## Pb3Th5 (space group P6_3/mcm)
HSE03 results
density of states within about 0.4 eV of the Fermi level: 0.618 states/eV per atom

## ordered YTe0.5S0.5 (space group P6_3/mmc), (11-20) face, 10.0 Å film
vdW-DF2 results
work function: 3.46 eV

## Sr2NF (space group Fd-3m), (001) surface, 13.2 Å film
vdW-DF2 results
ionization potential: 3.04 eV

## In2SbBi (space group I-42d), (110) surface, 9.4 Å film
HLE16 results
ionization potential: 5.39 eV

## Nb3Pd (space group Cmmm)
PBEsol+DMFT results
largest lasting moment of a d shell in the paramagnet: 0.095 μB
largest instantaneous moment of a d shell: 1.750 μB
mass enhancement of the quasiparticles: 1.109

## AsKNa2S4 (space group I-42m), neutral As antisite on the Na site, 32-atom cell
DD-PBE0 results
remark: doubtful
computed widest gap near the Fermi level: 2.387 eV

## zincblende boron monophosphide, substitutional Te impurity at the B site, 1 in 27
DFT-r2SCAN results
lattice constant a: 4.588 Å
mean distance from the doped site to its 4 nearest neighbours: 2.443 Å
change in volume per atom: 3.407 %

## TaB2 (tantalum diboride) (space group I4_1/amd), (100) face, 7.9 Å film
BEEF-vdW results
computed band gap: 0.00 eV
lab value: bulk TaB2 (P6/mmm): band gap 0 eV (metallic, no gap)